Task: estimate the rev-vdW-DF2 result for SiIOH(a) → OH(a) + SiI(a) at the Si-terminated MoSi$_{2}$(112) surface, tetragonal polymorph (remark: not checked against measurements; the surface itself rearranges).
Answer: surface reaction energy ΔE, each adsorbate in its own cell -0.25 eV

Q: What does optB88-vdW//rev-vdW-DF2 give for atomic hydrogen adsorbed as a layer on Pt(111) (lateral cell area: 1.29 nm²)?
A: The mean energy of formation per adsorbate from H$_{2}$(g) at 0.8 per nm² is -0.38 eV, the mean energy of formation per adsorbate from H$_{2}$(g) at 2.3 per nm² is -0.38 eV, the mean energy of formation per adsorbate from H$_{2}$(g) at 4.7 per nm² is -0.36 eV, the mean energy of formation per adsorbate from H$_{2}$(g) at 7.0 per nm² is -0.35 eV, the mean energy of formation per adsorbate from H$_{2}$(g) at 9.3 per nm² is -0.33 eV and the mean energy of formation per adsorbate from H$_{2}$(g) at 11.7 per nm² is -0.31 eV.

Task: estimate the hybrid DFT (HSE06) result for interstitial argon in Si (μ$_{i}$ = μ$_{i}$(pure element) for every species) (remark: a lower state may be missing; not checked against measurements).
Answer: formation energy ΔE$_{f}$ with the Fermi level at the center of the bandgap 6.49 eV, preferred defect charge q with the electron chemical potential at mid-gap 0.00 e and E$_{form}$ at the VBM (q = 0) 6.49 eV

Q: What does ωB97M-V//r²SCAN+rVV10 with a CCSD(T) cluster correction give for the reaction OH* + MeSO3H → O3SMe* + H2O (surface group's replacement) on α-cristobalite SiO$_{2}$(101) with 4.9 single Si-OH groups per nm² (lateral cell area of 1.63 nm²) (remark: not checked against measurements)?
A: The E$_{a}$ from the adsorbed state is 0.91 eV, the ΔE$_{TS}$ with reactants at infinite separation as reference is -0.08 eV and the reverse barrier height with respect to the products in their adsorbed state is 0.76 eV.

Task: estimate the ωB97M-V//ωB97X-D3(BJ) result for the gas-phase dissociation SiHMe(OEt)2⁺ → SiHMe(OEt)⁺ + OEt (remark: not checked against measurements; a structure keeps a stray imaginary mode).
Answer: reaction energy for dissociation at 0 K 1.91 eV

Q: What does transition-state theory on r²SCAN+rVV10 give for the reaction Si-N + HF → Si-F + H-N of one molecule with one Si-N bond in hydrogenated amorphous silicon nitride (SiN:H) with 20% H (modelled as Si44N62H26) (at one 1.76 Å bond picked as typical, with the attacked Si bonded to 4 N, and the leaving N to 3 Si at angles of 120° and 122° to the bond) (remark: not checked against measurements; the glass is a bond-switching model; the highest of 2 saddles; rough, as the saddle's unstable mode wasn't resolved; the attacked bond doesn't fully break; a higher saddle may lie on the way; no tunnelling or back reaction)?
A: The log10 prefactor (s⁻¹, incl. ZPE term, 900 °C) is 12.4.

Task: estimate the harmonic transition-state theory on r²SCAN+rVV10//rev-vdW-DF2 result for the dissociation of adsorbed SiHCl$_{3}$ into adsorbed SiCl$_{3}$ and H on Rh(111) (remark: the same calculation in rev-vdW-DF2 missed its lab check on barriers; it probably has a faster way to split; no saddle, as the path falls straight to the products; the slab's lower magnetic state isn't used).
Answer: log10(k$_{f}$/s⁻¹) at 200 °C 10.5, log10(k$_{f}$/s⁻¹) at 300 °C 10.8, log10(k$_{f}$/s⁻¹) at 400 °C 11.0, log10 of the reverse rate constant in s⁻¹ at 300 °C, per site at unit coverages -6.1 and log10 of the fraction of gas-phase collisions with the surface that lead to reaction at 300 °C 0.0

Task: estimate the RPBE//rev-vdW-DF2 result for Al(CH$_{2}$CHCH$_{2}$) on Al/Ni-terminated NiAl(110) (remark: the same calculation in rev-vdW-DF2 missed its lab check).
Answer: formation energy E$_{f}$ with respect to solid aluminum and gaseous CH$_{4}$ and H$_{2}$ 3.09 eV

Task: estimate the DFT (r2SCAN) result for Te replacing As at the coherent twin interface with (111) twin plane in InAs (F$\bar{4}$3m) (rotational twin, defect charge q = +1) (remark: not checked against measurements).
Answer: dopant segregation energy at the site closest to the fault plane, taken from the side of the polar fault with the lower dopant energy, negative values meaning segregation is favored -0.014 eV

Q: What does r²SCAN+rVV10 give for a freestanding anatase (I41/amd) TiO$_{2}$ (100) slab with 7 cation layers (adsorbate-free) (remark: the same calculation in HSE06 missed its lab check; the k-mesh can miss a band edge)?
A: The IP (bulk VBM, average of both sides) is 7.38 eV.

Task: estimate the transition-state theory on r²SCAN+rVV10 result for the reaction SbH3(g) → SbH2* + H* (dissociative adsorption) at the two atoms of one dimer (bare Ge and bare Ge) on otherwise H-saturated Si(001)(2×1) (lateral cell area of 2.36 nm²) (remark: this method missed its lab check on barriers).
Answer: log₁₀ of the first-order rate constant for reaction from the adsorbed state, in s⁻¹, at 800 °C 10.1 and log₁₀ of the first-order rate constant for reaction from the adsorbed state, in s⁻¹, at 1000 °C 10.4

Task: estimate the r²SCAN-D4/SMD//B3LYP-D4 result for the H$_{2}$SO$_{4}$-assisted Si(OH)$_{3}$-NHSiH$_{3}$ + H2O reaction (aqueous Si–N cleavage, silicon nitride cluster model) (1 M pre-complexed etchant, +3 explicit H2O, associative route) (remark: this method missed its lab check; in ωB97M-V/SMD it lies below a neighboring minimum, so is no barrier from that side).
Answer: Gibbs free energy of the first transition state (Si-O bond formation) relative to the separated reactants at 25 °C 20.5 kJ mol⁻¹

Q: What does DFT (r2SCAN) give for an O atom (bonded to 1 Ga and 1 Zn; to 1 In, 1 Ga and 1 Zn without the defect; 1.47 Å from the defect) at interstitial H (charge -1; as a hydroxyl; nearest metals Ga at 2.2 Å, In at 2.6 Å, In at 2.6 Å, Zn at 2.9 Å and In at 3.4 Å) in a-InGaZnO$_{4}$ (cooling rate 270 K/ps) (remark: not checked against measurements; a learned potential made the glass; it may ionize in a larger cell; metals trap two of the electrons, and in HSE06 such forms are almost never as stable as charge +1; without the cell's charged background, about 0.2 eV higher per unit of positive charge; with the core hole its sign may differ)?
A: The initial-state O 1s core-level binding energy shift relative to the O average in the defect-free film is -1.12 eV and the initial-state O 1s core-level binding energy shift relative to the same atom in the defect-free structure is -0.68 eV.

Q: What does optB88-vdW//rev-vdW-DF2 give for CH$_{3}$CHC adsorbed on the Mo/N-terminated (001) surface of β-Mo$_{2}$N (remark: the same calculation in rev-vdW-DF2 missed its lab check)?
A: The formation energy referenced to gas-phase CH$_{4}$ and H$_{2}$ is 1.77 eV.

Q: What does rev-vdW-DF2 give for RuO$_{2}$(ads) on C-precovered Ru(0001) with an C areal density of 3.9 × 10^14 cm⁻² (lateral cell area: 1.02 nm²) (remark: the search may have missed a lower arrangement of the layer)?
A: The minimum Ru(ads)-Ru(surf) bond distance is 2.57 Å, the d(O_ads–Ru_surf), shortest is 2.05 Å and the largest Ru-O bond length inside the adsorbate is 1.99 Å.

Q: What does CCSD(T)//PBE0-D3(BJ) give for the gas-phase reaction [BCl2(OEt)]2 → 2 BCl2(OEt) (remark: not checked against measurements)?
A: The dissociation enthalpy at 298 K is 46.1 kJ mol⁻¹.

Q: What does r²SCAN+rVV10//rev-vdW-DF2 give for cyclo[C(CH$_{2}$CH$_{3}$)CH$_{2}$CH$_{2}$CHCHCH]* + * → cyclo[C(CH$_{2}$CH$_{3}$)CH$_{2}$CHCHCHCH]* + H* over Mo(111) (remark: not checked against measurements)?
A: The surface reaction energy ΔE, each adsorbate in its own cell is -0.25 eV.

Task: estimate the r²SCAN+rVV10 result for wurtzite Al$_{0.67}$Sc$_{0.33}$N with Mg on 6.25% of the cation sites and compensating vacancies on 2.08% of the N sites (unstressed, one Al$_{29}$Sc$_{16}$Mg$_{3}$N$_{47}$ SQS, uniform polarity inversion across the flat-layer hexagonal state) (remark: not checked against measurements).
Answer: activation barrier for ferroelectric switching 75.6 meV per formula unit and relative energy of the reversed state (initial state = 0, dopants not redistributed) 18.7 meV per formula unit

Task: estimate the ωB97X-D3(BJ) result for gaseous GeMeEt⁻ (doublet, anion of: ethyl(methyl)germanium).
Answer: ZPVE 2.697 eV

Q: What does RPBE//r²SCAN+rVV10 give for the removal of one surface atom as CuH(g) on bare Cu(111) following hydrogen adsorption, 6.1 × 10¹⁴ cm⁻² H added (A = 0.66 nm² per surface cell) (remark: not checked against measurements; an upper bound)?
A: The minimum removal energy over the sites sampled, any ligands coming from the surface is 3.08 eV.

Q: What does ωB97M-V//ωB97X-D3(BJ) give for gaseous W(OSiH2OSiH2OH)Cl4?
A: The ground-state spin multiplicity is 2.

Task: estimate the RPBE-D3//r²SCAN+rVV10 result for Mo(CO)6 on β-Si3N4(0001) with surface coverages of 6.0 OH/nm² and 6.0 NH/nm² (coverage 0.67 per nm², intact) (remark: not checked against measurements; the surface is metastable, as it has a lower form).
Answer: adsorption energy E$_{ads}$ (negative = exothermic) -0.54 eV

Task: estimate the r²SCAN+rVV10 result for one He atom in HfO$_{2}$ glass (passing through a ring of 4 Hf and 4 O at one periodic cell's bottleneck, centred 1.38 Å from the nearest atom of the undisturbed structure, closest contact 1.94 Å between He of the gas and O of the glass) (remark: not checked against measurements; a learned potential made the glass; bonds of the glass change).
Answer: permeation energy barrier ΔE$_{perm}$ (top of the easiest pathway through the glass, with the free gas as zero) 2.25 eV, activation energy for diffusion, from the most stable site to the top of the easiest path through the glass 1.86 eV and ZPE-corrected minus uncorrected permeation barrier 0.09 eV

Task: estimate the hybrid DFT (HSE06) result for an O vacancy near the interface of SiO$_{2}$ on Si$_{0.5}$Ge$_{0.5}$(001) strained to Si (site with bonds to 2 Si in the amorphous SiO$_{2}$ layer, 2.1 Å from interface 2, E$_{F}$ at the top of the Si$_{0.5}$Ge$_{0.5}$ valence band, with respect to O$_{2}$ molecules) (remark: one site in one model; not checked against measurements).
Answer: E$_{f}$ (q = 0) 5.99 eV

Q: What does HSE06 at r²SCAN's lattice give for a defect pair of a nitrogen-on-tellurium substitution and interstitial hydrogen in ZnTe (charge 0, C3v symmetry, local vibrational mode: the 3rd highest of 5, 2-fold degenerate)?
A: The harmonic vibrational frequency (64-site supercell, single k-point) is 495 cm^-1.

Q: What does DFT (PBEsol) give for Hf$_{3}$Al$_{3}$C$_{5}$ (P6$_{3}$/mmc) (r2SCAN-relaxed structure)?
A: The ⟨v$_{F}$⟩ is 8.32 ×10⁵ m/s.

Task: estimate the HSE06 (partly with r²SCAN force constants) + T-matrix and Boltzmann transport result for F on P's site in zinc-blende BP (F-43m) (neutral, F relaxed off the site, 1e20 defects/cm³) (remark: the same calculation in r2SCAN missed its lab check; from a small supercell, whose images affect the defect strongly).
Answer: mean phonon-defect scattering rate at 1.5 THz (mass perturbation only) 0.0049 ns⁻¹, mean phonon-defect scattering rate at 2 THz (mass perturbation only) 0.016 ns⁻¹, mean phonon-defect scattering rate at 3 THz (mass perturbation only) 0.082 ns⁻¹, mean phonon-defect scattering rate at 4 THz (mass perturbation only) 0.27 ns⁻¹, mean phonon-defect scattering rate at 6 THz (mass perturbation only) 1.7 ns⁻¹ and mean phonon-defect scattering rate at 8 THz (mass perturbation only) 8.7 ns⁻¹

Task: estimate the r²SCAN+rVV10//rev-vdW-DF2 result for the dissociation step N$_{2}$* → 2N* on the silicon-terminated (011) surface of IrSi (indexed with b < a < c) (remark: not checked against measurements).
Answer: surface reaction energy ΔE, each adsorbate in its own cell 1.61 eV

Task: estimate the RPBE//rev-vdW-DF2 result for the reaction C6H6* → cyclo[CCHCHCHCHCH]* + H* on N/Ti-terminated TiN(100).
Answer: apparent activation energy relative to the gas-phase reactant 1.67 eV

Task: estimate the HSE06 ΔSCF on r²SCAN+rVV10 geometries result for a Cl atom (bonded to Si; one of 4 alike) of intact adsorbed Si2Cl6 on bare α-Al$_{2}$O$_{3}$ (0001) substrate (surface coverage 0.73 nm⁻²) (remark: its lab check passed, but had no case like this; at best metastable, as a reacted form is lower).
Answer: binding energy E$_{b}$ of the chlorine 2p3/2 level with respect to the vacuum level of the surface without adsorbates (calibrated to one measured line) 206.25 eV

Q: What does scalar-relativistic Hartree-Fock give for an isolated pair of neutral H and Cl atoms (lowest electronic state found, classical scattering by the repulsive part of the potential, by centre-of-mass energy) (remark: not checked against measurements)?
A: The diffusion cross section at 100 eV is 0.742 Å², the diffusion cross section at 300 eV is 0.301 Å², the diffusion cross section at 1000 eV is 0.0837 Å² and the diffusion cross section at 3000 eV is 0.0217 Å².

Task: estimate the hybrid DFT (HSE06) result for O vacancy decorated with 2 H atoms near the amorphous Al$_{2}$O$_{3}$/amorphous InGaZnO$_{4}$ interface (d$_{int}$ = 1.5 Å (in a-InGaZnO$_{4}$, from interface #1)) (remark: one site in one model; a nearby site is lower; a lower state of another sort isn't counted; a lower structure may be missing; the passivant doesn't stay bonded at the defect; includes a wider rearrangement of the stack; not checked against measurements).
Answer: reaction energy for defect passivation using H$_{2}$ molecules as source or sink of atoms, Fermi level at the middle of the amorphous InGaZnO$_{4}$ band gap (exothermic negative) -3.65 eV